With r2SCAN meta-GGA, we obtain for monoclinic CaLaLiS3 (C2/m) a ΔEf of -2.18 eV/atom.